Computed values

Crystal  Symmetry  System  Method  Average nearest-neighbor distance [Å]  Minimum distance from Ti to its nearest neighbors [Å]  Longest Ti bond length in the first coordination shell [Å]
Al$_{6}$TaTi  Cmmm, No. 65  -3% (001) biaxial strain, out-of-plane dimension fixed  PBEsol  2.620  2.620  2.796